DFT results

compound; symmetry; system; method; remark; substitution energy [eV]
K4Cu2SbBi; Amm2; point defect Se(Sb), 1-in-4 replacement; r²SCAN; doubtful; -0.5
hexagonal cadmium telluride; -; point defect Sn(Te), 1-in-18 replacement; r2SCAN+rVV10; -; 2.9
Cu3AsS4; P-43m; Si substituting for As, 1 in 4; r²SCAN; -; -2.0
UCrC2; Pnma; Si substituting for C (6-fold site), 1 in 16; SOGGA; doubtful: it includes the strain energy of another functional's geometry; 2.1
Cd2HgZnTe4; Amm2; point defect Cu(Zn), 1-in-4 replacement; LDA; doubtful: it includes the strain energy of another functional's geometry; 1.1
ordered Cd0.5Hg0.5Te; P3m1; point defect Au(Hg) (site 2 of 2), 1-in-8 replacement; r²SCAN; -; 0.7
ScCuHfSe4; Imma; point defect Co(Cu), 1-in-4 replacement; PET-OMat-S (machine-learned potential); -; 1.0
GaAl3As2Sb2; P-4m2; point defect Sn(Ga), 1-in-4 replacement; r2SCAN-L; doubtful: it includes the strain energy of another functional's geometry; 1.4
Mg2InAl3O8; C2/m; point defect Co(Al) (4-fold site), 1-in-6 replacement; MS0; doubtful: it includes the strain energy of another functional's geometry; 5.7
Ti2GaN; P63/mmc; Mn substituting for Ti, 1 in 16; r2SCAN+rVV10; doubtful: it includes the strain energy of another functional's geometry; 1.9
CuPN2; I-42d; point defect Bi(Cu), 1-in-8 replacement; PBEsol; doubtful: two programs disagree under PBEsol; 6.0
W5Mo7; P2/m; Pb substituting for Mo (site 4 of 4), 1 in 14; r2SCAN+rVV10; -; 2.9